Relaxed structures from a DFT study of these cases:
- P on Si's site with added H near the interface of HfO2/SiO2 on Si(001)
- P on Si's site near the interface of HfO2/SiO2 on Si(001)

They can include metastable forms and reference structures, such as a clean host or a free molecule. Learned potentials proposed many of the starting structures, and made any amorphous part.

A periodic cell (H5Hf33O130PSi121, charge +1, net moment 1 μB), relaxed in r2SCAN:
290
Lattice="10.8885 0 0 0 10.8885 0 1.0762 -0.3654 37.9438" pbc="T T T"
O 2.852 2.726 0.147
O 8.315 8.11 0.203
Si 9.461 9.262 0.247
Si 4.033 3.849 0.27
Si 1.587 1.729 0.4
Si 2.003 7.04 0.354
Si 4.101 9.383 0.404
Si 7.511 1.793 0.547
Si 7.198 6.964 0.48
Si 9.181 3.575 0.589
Si 0.241 8.139 1.531
Si 2.822 0.046 1.601
Si 5.674 2.773 1.64
Si 8.481 0.015 1.701
Si 3.027 5.456 1.707
Si 5.63 8.187 1.732
Si 0.097 2.758 1.843
Si 8.304 5.376 1.787
Si 4.267 1.372 2.961
Si 9.78 6.788 2.983
Si 1.525 9.524 2.986
Si 7.03 9.568 3.031
Si 6.922 4.095 3.149
Si 1.558 4.153 3.055
Si 4.337 6.796 3.117
Si 9.778 1.288 3.182
Si 5.624 0.02 4.373
Si 2.923 2.731 4.364
Si 8.343 2.697 4.433
Si 0.209 5.482 4.429
Si 2.907 8.181 4.376
Si 8.398 8.159 4.357
Si 5.638 5.455 4.529
Si 0.25 10.827 4.484
Si 1.598 1.367 5.777
Si 6.972 1.355 5.775
Si 4.24 4.069 5.796
Si 9.727 4.085 5.763
Si 1.559 6.84 5.772
Si 7.049 6.832 5.795
Si 4.278 9.536 5.751
Si 9.723 9.491 5.788
Si 2.941 0.007 7.147
Si 8.35 -0.013 7.113
Si 0.204 2.72 7.125
Si 5.626 2.715 7.138
Si 2.898 5.463 7.128
Si 5.654 8.187 7.133
Si 8.386 5.441 7.153
Si 11.083 8.151 7.156
Si 4.301 1.358 8.521
Si 9.705 1.355 8.472
Si 1.547 4.108 8.488
Si 6.991 4.076 8.486
Si 4.282 6.805 8.481
Si 9.727 6.802 8.532
Si 1.557 9.524 8.489
Si 7.014 9.542 8.512
Si 11.045 -0.029 9.827
Si 8.329 2.697 9.849
Si 2.94 2.767 9.823
Si 5.644 5.444 9.847
Si 2.937 8.175 9.846
Si 5.675 0.008 9.891
Si 11.08 5.436 9.886
Si 8.354 8.168 9.884
Si 1.548 1.373 11.072
Si 4.308 4.1 11.237
Si 9.662 4.072 11.196
Si 1.568 6.825 11.204
Si 6.956 6.815 11.237
Si 4.327 9.508 11.222
Si 7.01 1.359 11.302
Si 9.693 9.531 11.269
Si 2.953 0.082 12.408
Si 11.043 2.648 12.429
Si 2.948 5.489 12.553
Si 8.329 5.473 12.578
Si 11.106 8.175 12.588
Si 8.306 -0.057 12.701
Si 5.644 2.74 12.664
Si 5.635 8.144 12.674
Si 1.515 4.039 13.691
Si 1.661 9.612 13.764
Si 4.259 1.318 13.935
Si 9.769 1.312 13.911
Si 9.733 6.807 13.937
Si 7.032 4.102 14.036
Si 6.964 9.469 14.167
Si 4.07 6.81 14.252
Si 2.601 2.522 15.063
Si 10.943 5.178 15.083
Si 0.535 0.193 15.18
Si 8.75 2.939 15.219
P 5.868 5.735 15.29
H 3.204 6.125 15.324
Si 3.283 8.881 15.288
Si 5.112 10.458 15.281
Si 8.235 7.842 15.448
O 1.54 1.405 15.618
O 9.851 4.072 15.68
O 7.029 6.707 15.717
H 0.831 5.813 16.167
O 3.059 3.338 16.389
O 8.229 2.136 16.536
O 11.148 10.271 16.577
H 5.417 0.022 16.668
O 5.207 5.387 16.671
O 2.474 8.738 16.728
O 8.844 8.042 16.957
Si 1.235 9.406 17.571
O 6.525 3.542 17.816
Si 2.606 3.396 17.945
Si 7.898 2.695 18.026
O 10.026 5.906 17.993
O 1.092 4.006 18.074
Si 5.376 4.621 18.121
Si 9.759 7.491 18.208
O 11.183 8.256 18.206
O 9.257 3.458 18.502
O 2.7 1.92 18.569
O 3.87 4.233 18.575
Si 10.521 4.5 18.666
O 1.894 10.307 18.731
O 7.424 1.524 18.999
O 6.004 5.561 19.264
Si 2.065 0.81 19.554
O 8.984 7.744 19.63
O 0.582 1.373 19.919
O 6.681 10.079 19.992
O 10.742 4.756 20.228
Si 7.548 0.549 20.276
O 9.155 0.293 20.404
Si 6.408 5.205 20.808
O 2.946 0.609 20.881
Si 10.394 1.073 21.066
O 7.845 4.537 21.069
Si 9.198 8.011 21.227
Hf 5.999 8.825 21.341
O 5.285 4.183 21.413
O 6.398 6.684 21.486
O 10.377 8.971 21.559
O 7.111 1.202 21.673
O 3.254 5.775 21.655
Hf 9.728 4.488 21.847
O 4.143 8.247 21.847
O 10.021 2.444 21.918
O 9.324 6.599 22.073
O 1.549 7.713 22.143
O 7.868 8.594 22.066
O 2.866 3.157 22.166
Si 3.895 4.387 22.19
O 11.034 0.299 22.336
Si 3.015 7.205 22.36
O 5.375 10.31 22.588
Hf 3.163 1.053 22.805
O 11.304 4.838 23.147
Hf 0.692 9.249 23.118
Hf 7.591 6.666 23.339
O 2.582 9.971 23.285
Hf 6.583 0.863 23.562
O 4.915 1.985 23.596
O 1.593 1.83 23.729
O 3.846 4.627 23.844
O 6.476 5.035 23.805
O 8.867 4.883 23.945
Hf 10.437 1.554 23.972
O 8.411 1.999 24.02
O 3.352 7.234 24.035
O 5.881 7.646 24.015
Hf 4.43 9.22 24.138
Hf 1.854 3.845 24.177
Hf 10.436 6.047 24.742
O 11.466 7.842 24.654
O 10.638 10.612 24.732
O 8.738 7.469 24.79
O 6.222 10.159 24.901
Hf 7.505 3.627 25.01
Hf 5.045 5.947 24.976
O 3.719 0.354 25.053
O 11.004 3.094 25.257
O 1.387 5.496 25.47
O 6.585 1.685 25.561
Hf 4.548 2.218 25.738
O 2.721 3.026 25.897
O 5.591 4.032 25.914
Hf 2.159 7.333 26.009
O 3.719 8.789 26.034
O 6.704 6.287 26.311
O 3.765 6.041 26.501
O 8.603 9.782 26.525
O 9.793 6.006 26.612
Hf 6.817 -0.238 26.77
O 1.456 0.79 26.843
Hf 8.3 7.601 26.79
Hf 10.521 10.434 26.79
O 7.997 3.771 26.902
O 1.28 9.132 26.867
Hf 3.017 10.488 26.909
O 9.924 1.468 27.026
Hf 0.938 2.729 27.159
O 4.692 0.892 27.354
O 6.5 8.818 27.56
Hf 6.509 4.927 27.884
O 9.972 7.955 28.024
O 1.947 6.916 28.068
O 7.269 1.14 28.198
O 10.389 3.925 28.203
O 2.243 3.799 28.317
Hf 8.875 2.506 28.376
O 4.908 3.664 28.428
Hf 3.376 5.482 28.487
O 8.019 6.184 28.544
Hf 9.952 5.864 28.755
O 5.223 6.391 28.843
O 2.767 9.733 28.865
O 10.619 10.345 28.87
Hf 0.833 8.522 28.976
Hf 5.598 1.888 29.204
O 0.923 1.877 29.342
O 7.296 3.482 29.4
Hf 5.765 8.331 29.39
O 5.409 10.487 29.654
O 3.729 1.515 29.896
O 11.07 6.945 30.113
Hf 2.354 2.977 30.199
O 9.276 1.892 30.271
O 2.91 5.119 30.375
O 7.378 8.203 30.371
Hf 3.607 10.37 30.518
Hf 10.896 0.5 30.582
O 9.532 4.677 30.74
O 4.401 8.476 30.888
O 0.916 9.371 30.883
O 5.848 2.512 31.235
Hf 7.924 3.254 31.391
O 1.94 0.869 31.601
O 1.051 3.701 31.648
Si 7.706 8.411 31.939
Si 10.573 4.515 31.956
O 3.497 3.387 32.069
O 7.068 4.935 32.075
Hf 11.159 7.876 32.134
O 9.168 7.851 32.205
O 9.877 0.099 32.272
O 2.39 7.221 32.255
O 7.456 9.96 32.305
Si 4.826 2.605 32.508
Hf 2.511 5.194 32.452
O 7.805 1.716 32.628
O 11.231 5.824 32.622
O 3.204 9.845 32.695
O 6.496 7.598 32.76
Si 8.403 0.253 32.913
O 4.254 1.123 32.884
O 4.717 5.95 32.941
Si 2.74 0.482 32.988
Hf 4.051 7.96 32.954
O 9.757 3.599 33.061
Si 6.367 5.944 33.089
O 5.434 3.319 33.845
O 11.192 8.721 33.93
O 1.917 0.782 34.31
O 2.428 5.2 34.417
O 8.257 0.068 34.539
O 7.175 5.838 34.506
Si 9.974 3.442 34.719
O 3.408 7.62 34.816
O 11.498 2.887 35.07
O 9.249 7.467 35.246
O 3.479 2.539 35.334
O 8.781 2.514 35.257
O 9.63 4.915 35.281
Si 1.946 1.96 35.433
Si 5.105 2.797 35.367
Si 2.434 6.454 35.431
Si 10.748 8.136 35.355
Si 7.804 1.244 35.547
O 6.191 1.571 35.521
Si 8.476 6.059 35.464
O 11.817 6.983 35.737
O 5.431 3.802 36.617
O 10.796 9.221 36.601
O 1.85 1.27 36.902
O 2.863 5.881 36.898
O 7.855 5.989 36.969
O 8.148 0.778 37.051
H 5.832 9.591 37.142
H 10.752 3.642 37.211
O 4.094 7.883 37.878

A periodic cell (H5Hf33O130PSi121, charge +1, net moment 1 μB), relaxed in r2SCAN:
290
Lattice="10.8885 0 0 0 10.8885 0 1.0762 -0.3654 37.9438" pbc="T T T"
O 2.885 2.699 0.138
O 8.349 8.082 0.198
Si 4.06 3.83 0.272
Si 9.488 9.243 0.252
Si 1.616 1.708 0.397
Si 2.031 7.019 0.355
Si 4.137 9.356 0.399
Si 7.539 1.77 0.544
Si 7.226 6.943 0.482
Si 9.214 3.547 0.584
Si 0.273 8.118 1.524
Si 2.855 0.02 1.589
Si 5.705 2.749 1.633
Si 8.51 -0.008 1.699
Si 3.055 5.433 1.705
Si 5.662 8.165 1.733
Si 0.13 2.734 1.842
Si 8.339 5.351 1.775
Si 4.304 1.341 2.953
Si 9.818 6.758 2.976
Si 1.565 9.496 2.978
Si 7.066 9.54 3.034
Si 1.593 4.123 3.057
Si 6.964 4.064 3.137
Si 4.374 6.768 3.114
Si 9.815 1.259 3.179
Si 5.659 -0.009 4.369
Si 2.963 2.699 4.357
Si 8.382 2.669 4.426
Si 0.245 5.453 4.425
Si 8.438 8.127 4.351
Si 2.944 8.153 4.37
Si 5.684 5.424 4.51
Si 0.292 10.798 4.473
Si 1.643 1.329 5.771
Si 7.015 1.323 5.767
Si 4.293 4.038 5.779
Si 9.77 4.049 5.762
Si 1.601 6.807 5.767
Si 7.096 6.787 5.785
Si 4.318 9.502 5.75
Si 9.773 9.456 5.775
Si 8.4 -0.047 7.092
Si 0.253 2.683 7.116
Si 5.669 2.685 7.126
Si 2.954 5.431 7.107
Si 5.695 8.136 7.114
Si 2.983 -0.027 7.151
Si 8.431 5.405 7.154
Si 0.238 8.119 7.152
Si 4.352 1.328 8.517
Si 9.758 1.31 8.461
Si 7.034 4.033 8.485
Si 1.62 4.066 8.461
Si 4.324 6.766 8.481
Si 9.789 6.761 8.531
Si 1.601 9.484 8.496
Si 7.071 9.483 8.469
Si 5.733 -0.059 9.833
Si 11.091 -0.067 9.834
Si 2.99 2.736 9.831
Si 8.383 2.65 9.833
Si 5.678 5.399 9.846
Si 0.285 5.395 9.855
Si 2.978 8.131 9.858
Si 8.406 8.135 9.867
Si 1.598 1.338 11.079
Si 9.756 4.032 11.136
Si 7.072 1.258 11.243
Si 1.627 6.772 11.241
Si 7.012 6.776 11.202
Si 4.378 9.49 11.194
Si 4.359 4.057 11.267
Si 9.743 9.48 11.274
Si 3.011 0.052 12.414
Si 11.085 2.611 12.431
Si 8.432 5.438 12.484
Si 5.709 2.615 12.588
Si 2.999 5.44 12.638
Si 5.709 8.138 12.634
Si 11.136 8.12 12.608
Si 8.366 -0.102 12.711
Si 7.318 3.838 13.726
Si 1.537 3.99 13.731
Si 1.705 9.571 13.752
Si 9.845 1.25 13.938
Si 4.317 1.287 13.956
Si 9.74 6.746 13.951
Si 4.189 6.988 14.064
Si 6.993 9.433 14.168
Si 2.656 2.497 15.094
H 5.897 4.616 15.127
Si 10.955 5.129 15.106
Si 0.612 0.151 15.171
Si 8.806 2.869 15.213
Si 3.269 8.813 15.299
Si 5.122 10.389 15.288
Si 8.189 7.765 15.438
P 5.572 5.946 15.547
O 1.63 1.345 15.64
O 9.881 4.014 15.716
O 6.981 6.595 15.709
H 0.862 5.779 16.17
O 3.065 3.353 16.424
O 8.095 2.199 16.52
O 11.179 10.239 16.563
H 5.434 -0.07 16.681
O 2.469 8.664 16.746
O 8.786 8.015 16.944
O 4.944 5.838 16.972
Si 1.237 9.372 17.578
O 6.401 3.747 17.686
Si 7.741 2.823 17.979
Si 2.544 3.385 17.969
O 10.002 5.915 17.956
O 1.013 3.963 18.063
Si 5.242 4.752 18.21
Si 9.718 7.491 18.195
O 11.142 8.255 18.204
O 9.128 3.526 18.478
O 2.653 1.904 18.573
Si 10.446 4.502 18.642
O 3.769 4.248 18.65
O 1.892 10.281 18.737
O 7.219 1.707 19.006
O 5.934 5.587 19.378
Si 2.029 0.79 19.563
O 8.936 7.74 19.613
O 11.43 1.342 19.919
O 6.606 10.183 19.98
Si 7.437 0.682 20.248
O 10.679 4.767 20.201
O 9.051 0.435 20.327
O 2.906 0.62 20.897
Si 6.377 5.23 20.902
Si 10.318 1.114 21.05
O 7.819 4.569 21.124
Si 9.174 8.041 21.205
Hf 5.979 8.89 21.327
O 5.267 4.188 21.487
O 6.375 6.725 21.543
O 10.375 8.992 21.487
O 7.034 1.293 21.674
O 3.251 5.806 21.662
O 10.001 2.493 21.911
Hf 9.713 4.53 21.857
O 4.135 8.284 21.857
O 7.852 8.653 22.036
O 9.302 6.647 22.08
O 1.537 7.743 22.13
O 2.831 3.19 22.19
Si 3.864 4.415 22.225
O 10.899 0.309 22.334
Si 3.003 7.239 22.361
O 5.356 10.347 22.589
Hf 3.136 1.079 22.82
O 11.286 4.879 23.15
Hf 0.656 9.272 23.094
O 2.538 10.001 23.282
Hf 7.573 6.714 23.359
Hf 6.554 0.909 23.568
O 4.882 2.022 23.615
O 1.543 1.84 23.709
O 6.459 5.078 23.814
O 3.808 4.663 23.871
Hf 10.397 1.57 23.976
O 8.379 2.036 24.014
O 8.848 4.924 23.957
O 3.334 7.268 24.035
O 5.866 7.686 24.052
Hf 4.409 9.249 24.14
Hf 1.818 3.861 24.184
O 11.451 7.869 24.637
O 10.617 10.63 24.736
Hf 10.416 6.08 24.752
O 8.728 7.514 24.805
O 6.198 10.198 24.901
O 3.691 0.377 25.046
Hf 7.483 3.664 25.017
Hf 5.027 5.98 24.989
O 10.98 3.117 25.259
O 1.366 5.522 25.476
O 6.565 1.719 25.567
Hf 4.53 2.246 25.751
O 2.694 3.038 25.894
O 5.569 4.061 25.917
Hf 2.139 7.359 26.006
O 3.7 8.814 26.033
O 6.695 6.302 26.32
O 3.745 6.072 26.505
O 8.581 9.807 26.535
O 9.777 6.032 26.621
Hf 6.79 -0.219 26.775
O 1.435 0.808 26.845
Hf 8.281 7.627 26.805
Hf 10.501 10.453 26.791
O 7.981 3.792 26.907
O 1.258 9.148 26.866
Hf 2.996 10.508 26.912
O 9.905 1.488 27.023
Hf 0.917 2.746 27.163
O 4.678 0.9 27.351
O 6.481 8.832 27.559
Hf 6.494 4.943 27.895
O 9.949 7.976 28.037
O 1.928 6.936 28.068
O 7.254 1.157 28.198
O 10.372 3.942 28.205
O 2.23 3.818 28.313
Hf 8.859 2.522 28.379
O 4.896 3.668 28.423
Hf 3.353 5.505 28.487
O 8.003 6.201 28.555
Hf 9.935 5.88 28.763
O 5.206 6.403 28.844
O 2.751 9.75 28.864
O 10.608 10.365 28.872
Hf 11.704 8.539 28.979
Hf 5.588 1.901 29.21
O 0.914 1.895 29.341
O 7.285 3.498 29.405
Hf 5.753 8.342 29.394
O 5.398 10.497 29.653
O 3.718 1.525 29.894
O 11.06 6.957 30.115
Hf 2.349 2.992 30.196
O 9.267 1.906 30.27
O 2.902 5.13 30.375
O 7.368 8.212 30.372
Hf 3.595 10.38 30.519
Hf 10.89 0.515 30.584
O 9.527 4.687 30.745
O 4.389 8.485 30.886
O 0.907 9.383 30.884
O 5.843 2.518 31.236
Hf 7.919 3.263 31.397
O 1.934 0.877 31.601
O 1.048 3.709 31.647
Si 7.7 8.421 31.939
Si 10.569 4.522 31.959
O 3.496 3.397 32.066
O 7.064 4.945 32.076
Hf 11.155 7.885 32.138
O 9.163 7.864 32.204
O 9.871 0.109 32.269
O 2.386 7.228 32.257
O 7.448 9.971 32.299
Si 4.822 2.611 32.51
Hf 2.508 5.201 32.454
O 7.8 1.725 32.63
O 11.227 5.832 32.624
O 3.197 9.85 32.693
O 6.492 7.608 32.763
Si 8.398 0.261 32.912
O 4.249 1.128 32.877
O 4.716 5.959 32.942
Si 2.735 0.488 32.987
Hf 4.046 7.967 32.959
O 9.758 3.601 33.063
Si 6.366 5.954 33.093
O 5.436 3.319 33.846
O 11.195 8.723 33.935
O 1.917 0.784 34.312
O 2.43 5.199 34.416
O 8.259 0.066 34.534
O 7.178 5.844 34.507
Si 9.98 3.44 34.722
O 3.407 7.621 34.818
O 11.506 2.887 35.07
O 9.254 7.466 35.246
O 3.486 2.539 35.332
O 8.789 2.509 35.258
O 9.634 4.913 35.281
Si 1.953 1.959 35.437
Si 5.113 2.793 35.37
Si 2.438 6.45 35.435
Si 10.754 8.133 35.36
Si 7.812 1.238 35.549
O 6.199 1.567 35.52
Si 8.481 6.058 35.466
O 11.82 6.976 35.737
O 5.446 3.797 36.617
O 10.81 9.215 36.605
O 1.867 1.262 36.902
O 2.873 5.87 36.895
O 8.165 0.763 37.047
O 7.864 5.982 36.971
H 5.87 9.559 37.136
H 10.786 3.61 37.205
O 4.134 7.851 37.874

A periodic cell (H5Hf33O130PSi121, charge +1, net moment 1 μB), relaxed in r2SCAN:
290
Lattice="10.8885 0 0 0 10.8885 0 1.0762 -0.3654 37.9438" pbc="T T T"
O 2.854 2.718 0.153
O 8.318 8.098 0.209
Si 9.463 9.253 0.247
Si 4.034 3.841 0.271
Si 1.588 1.72 0.4
Si 2.005 7.028 0.352
Si 4.105 9.372 0.404
Si 7.513 1.782 0.544
Si 7.2 6.953 0.48
Si 9.184 3.564 0.589
Si 0.243 8.126 1.534
Si 2.824 0.035 1.604
Si 5.676 2.761 1.643
Si 8.482 0.004 1.704
Si 3.026 5.446 1.713
Si 5.631 8.177 1.736
Si 0.097 2.747 1.848
Si 8.306 5.364 1.79
Si 4.27 1.36 2.962
Si 9.784 6.773 2.985
Si 1.528 9.511 2.988
Si 7.034 9.554 3.034
Si 1.561 4.138 3.059
Si 4.34 6.785 3.12
Si 9.78 1.275 3.187
Si 6.924 4.081 3.151
Si 5.627 0.008 4.376
Si 2.927 2.716 4.372
Si 8.345 2.684 4.442
Si 0.21 5.467 4.435
Si 8.402 8.145 4.364
Si 2.908 8.168 4.385
Si 5.641 5.443 4.53
Si 0.253 10.813 4.489
Si 1.603 1.349 5.783
Si 6.976 1.337 5.78
Si 4.245 4.058 5.799
Si 9.731 4.069 5.771
Si 1.563 6.822 5.779
Si 7.056 6.811 5.798
Si 4.283 9.524 5.755
Si 9.731 9.473 5.793
Si 8.353 -0.035 7.121
Si 0.208 2.702 7.131
Si 5.632 2.705 7.141
Si 2.901 5.444 7.138
Si 5.658 8.166 7.133
Si 2.947 -0.008 7.16
Si 8.392 5.427 7.168
Si 11.087 8.132 7.169
Si 9.709 1.336 8.473
Si 4.312 1.35 8.525
Si 1.545 4.09 8.499
Si 6.995 4.059 8.497
Si 4.288 6.787 8.484
Si 1.564 9.502 8.501
Si 7.021 9.508 8.511
Si 9.741 6.781 8.552
Si 11.042 -0.051 9.832
Si 2.939 2.751 9.835
Si 5.69 -0.008 9.874
Si 8.348 2.687 9.854
Si 5.643 5.429 9.859
Si 11.089 5.413 9.914
Si 2.944 8.149 9.861
Si 8.356 8.133 9.906
Si 1.549 1.345 11.075
Si 9.645 4.071 11.23
Si 1.59 6.794 11.243
Si 4.343 9.502 11.201
Si 7.035 1.33 11.276
Si 4.311 4.08 11.251
Si 6.979 6.761 11.258
Si 9.701 9.502 11.28
Si 2.942 0.039 12.407
Si 11.055 2.639 12.432
Si 5.645 2.682 12.609
Si 2.979 5.474 12.629
Si 11.096 8.133 12.602
Si 5.691 8.167 12.641
Si 8.33 -0.06 12.706
Si 8.26 5.373 12.664
Si 1.52 4.017 13.719
Si 1.663 9.559 13.764
Si 4.258 1.28 13.899
Si 9.802 1.296 13.923
Si 9.7 6.76 13.928
Si 4.248 6.937 14.071
Si 6.99 9.476 14.172
Si 6.8 3.868 14.318
Si 2.625 2.493 15.063
Si 10.944 5.171 15.092
Si 0.565 0.16 15.178
Si 8.782 2.903 15.264
P 5.825 5.781 15.307
Si 3.276 8.784 15.279
Si 5.09 10.412 15.258
H 5.971 3.097 15.363
Si 8.239 7.83 15.448
O 1.58 1.361 15.62
O 9.872 4.056 15.701
O 7.005 6.731 15.739
H 0.856 5.814 16.157
O 3.064 3.328 16.385
H 5.374 -0.021 16.648
O 8.299 2.116 16.611
O 11.18 10.236 16.574
O 5.106 5.498 16.686
O 2.481 8.659 16.73
O 8.861 8.038 16.951
Si 1.261 9.372 17.572
O 6.613 3.692 17.782
Si 2.63 3.382 17.947
O 10.046 5.906 17.989
Si 7.919 2.754 18.056
O 1.125 4.012 18.097
Si 5.381 4.683 18.102
Si 9.766 7.488 18.208
O 11.192 8.252 18.229
O 2.712 1.903 18.563
O 9.296 3.468 18.557
O 3.907 4.201 18.573
Si 10.556 4.516 18.685
O 1.935 10.286 18.716
O 7.349 1.637 19.047
O 5.964 5.624 19.27
Si 2.079 0.791 19.544
O 8.976 7.74 19.623
O 0.593 1.347 19.904
O 6.662 10.13 19.982
O 10.776 4.806 20.243
Si 7.525 0.602 20.273
O 9.135 0.341 20.353
Si 6.399 5.243 20.799
O 2.952 0.604 20.88
Si 10.383 1.089 21.04
O 7.843 4.58 21.044
Si 9.193 8.026 21.217
Hf 5.996 8.861 21.327
O 5.291 4.208 21.413
O 6.392 6.715 21.493
O 10.377 8.986 21.532
O 3.255 5.793 21.649
O 7.12 1.218 21.695
Hf 9.723 4.51 21.834
O 10.02 2.467 21.888
O 4.146 8.268 21.857
O 7.864 8.623 22.049
O 9.321 6.624 22.079
O 1.549 7.732 22.132
O 2.875 3.17 22.158
Si 3.898 4.405 22.185
O 10.996 0.31 22.324
Si 3.014 7.222 22.355
O 5.37 10.331 22.588
Hf 3.168 1.067 22.799
O 11.297 4.849 23.142
Hf 0.684 9.265 23.103
Hf 7.582 6.685 23.335
O 2.571 9.989 23.282
Hf 6.582 0.875 23.574
O 4.916 2.002 23.602
O 1.586 1.842 23.706
O 3.841 4.644 23.838
O 6.473 5.052 23.804
O 8.862 4.899 23.937
Hf 10.431 1.569 23.953
O 8.409 2.021 24.019
O 3.345 7.248 24.031
O 5.877 7.659 24.025
Hf 4.425 9.23 24.131
Hf 1.85 3.856 24.165
O 11.461 7.858 24.641
Hf 10.43 6.063 24.732
O 10.635 10.632 24.725
O 8.731 7.485 24.788
O 6.217 10.168 24.903
O 3.716 0.366 25.049
Hf 7.503 3.645 25.008
Hf 5.04 5.96 24.975
O 11.004 3.102 25.249
O 1.381 5.509 25.46
O 6.586 1.697 25.567
Hf 4.547 2.23 25.738
O 2.718 3.036 25.886
O 5.587 4.044 25.911
Hf 2.152 7.344 26
O 3.713 8.799 26.028
O 6.701 6.294 26.313
O 3.758 6.053 26.497
O 8.601 9.793 26.525
O 9.789 6.017 26.605
Hf 6.813 -0.23 26.772
O 1.455 0.801 26.841
Hf 8.295 7.61 26.786
Hf 10.519 10.448 26.78
O 7.994 3.78 26.902
O 1.273 9.141 26.861
Hf 3.014 10.497 26.904
O 9.923 1.48 27.026
Hf 0.933 2.739 27.148
O 4.69 0.898 27.353
O 6.499 8.824 27.559
Hf 6.505 4.934 27.883
O 9.966 7.96 28.024
O 1.938 6.923 28.061
O 7.268 1.146 28.2
O 10.387 3.934 28.2
O 2.241 3.805 28.31
Hf 8.873 2.516 28.375
O 4.905 3.666 28.423
Hf 3.367 5.492 28.479
O 8.017 6.189 28.543
Hf 9.949 5.873 28.749
O 5.216 6.396 28.84
O 2.764 9.738 28.86
O 10.617 10.353 28.864
Hf 0.827 8.53 28.97
Hf 5.596 1.894 29.201
O 0.92 1.884 29.342
O 7.292 3.488 29.4
Hf 5.761 8.335 29.388
O 5.404 10.489 29.652
O 3.726 1.519 29.895
O 11.066 6.952 30.111
Hf 2.353 2.983 30.192
O 9.273 1.898 30.27
O 2.906 5.126 30.37
O 7.373 8.204 30.371
Hf 3.602 10.373 30.514
Hf 10.894 0.506 30.577
O 9.53 4.679 30.74
O 4.398 8.479 30.887
O 0.915 9.377 30.879
O 5.847 2.513 31.235
Hf 7.923 3.257 31.389
O 1.938 0.871 31.6
O 1.052 3.705 31.645
Si 7.704 8.415 31.938
Si 10.572 4.517 31.955
O 3.498 3.394 32.065
O 7.068 4.938 32.077
Hf 11.157 7.88 32.128
O 9.166 7.857 32.205
O 9.876 0.102 32.268
O 2.388 7.225 32.254
O 7.453 9.965 32.301
Hf 2.509 5.198 32.446
Si 4.824 2.609 32.507
O 7.805 1.721 32.629
O 11.229 5.828 32.62
O 3.204 9.848 32.695
O 6.496 7.602 32.761
Si 8.402 0.256 32.909
O 4.251 1.129 32.886
O 4.717 5.954 32.939
Si 2.738 0.485 32.986
Hf 4.049 7.964 32.952
O 9.761 3.6 33.062
Si 6.366 5.948 33.089
O 5.432 3.321 33.845
O 11.192 8.72 33.93
O 1.916 0.783 34.31
O 2.428 5.198 34.412
O 8.258 0.067 34.535
O 7.174 5.839 34.507
Si 9.976 3.441 34.719
O 3.408 7.62 34.816
O 11.5 2.887 35.074
O 9.249 7.465 35.249
O 3.48 2.537 35.339
O 8.785 2.512 35.259
O 9.63 4.913 35.283
Si 1.946 1.958 35.433
Si 5.106 2.794 35.366
Si 2.434 6.452 35.427
Si 10.749 8.132 35.353
Si 7.807 1.242 35.544
O 6.193 1.57 35.52
Si 8.475 6.057 35.463
O 11.818 6.98 35.737
O 5.431 3.796 36.62
O 10.796 9.214 36.604
O 1.852 1.265 36.902
O 2.864 5.874 36.895
O 8.149 0.771 37.048
O 7.855 5.984 36.97
H 5.833 9.58 37.142
H 10.757 3.634 37.213
O 4.098 7.871 37.883
